DFT results

* monoclinic SrMg2Zn2 (C2/m, No. 12): DFT-HSE06 E_form -0.12 eV/atom
* Hf2MnPd (Fm-3m): PET-OMat-S (machine-learned potential) bulk modulus B 154 GPa